First-principles data

interstitial Na in amorphous MgAl$_{2}$O$_{4}$, charge +1, Fermi level at mid-gap, mean over cells' lowest sites by r2SCAN meta-GGA (remark: not checked against measurements; a learned potential made the glass) => solution energy referenced to bulk Na -1.56 eV, incorporation energy relative to an isolated Na atom -2.63 eV
borophosphosilicate glass (Si$_{28}$B$_{6}$P$_{4}$O$_{75}$, B:P:Si = 3:2:14), one CH4 molecule, at one cell's lowest site, centred 2.91 Å from the nearest atom of the undisturbed glass, closest contact H to O 2.40 Å by PBE0-D3(BJ) on r²SCAN+rVV10 geometries (remark: not checked against measurements; the glass is a bond-switching model) => solution energy (relative to the free gas, negative if bound) -0.29 eV